DFT results

Compound; System; Theory; Remark; Result
Pca2_1 Hf0.5Zr0.5O2 (100) slab in vacuum (6 cation layers); polar c axis, alternating Hf/Zr planes, 1 × (O → NH) per 26 Å² surface cell on each side; one-shot HSE06 on r2SCAN+rVV10 orbitals and geometries; "this method missed its lab check; sensitive to the arrangement of H; the k-mesh can miss a band edge"; "ionization energy (IE) from the bulk VBM at the face with positive polarization charge 7.47 eV; IE from the bulk valence band edge (P⁻ face) 7.69 eV"
free-standing (010) slab of monoclinic (P21/c) HfO2 with 6 cation layers; HF adsorbed on both faces, 2 per 26 Å² on each; HSE06 on r2SCAN+rVV10 geometries; "this method missed its lab check; sensitive to the arrangement of H; the k-mesh can miss a band edge"; ionisation energy from the bulk band edge (mean of both faces) 8.34 eV
Pca2_1 ZrO2 (111) slab in vacuum (3 cation layers); polar axis [001], no adsorbates; HSE06 on r2SCAN+rVV10 geometries; "this method missed its lab check; the k-mesh can miss a band edge"; "ionization energy (IE) from the bulk VBM at the face with positive polarization charge 7.60 eV; IE from the bulk valence band edge (P⁻ face) 8.45 eV"